| Formula | Symmetry | System | Theory | Electron affinity (EA) [eV] |
|---|---|---|---|---|
| Li2SnO3 | Cmc21 | (100) surface, 5.0 Å film | DFT (LDA) | 4.09 |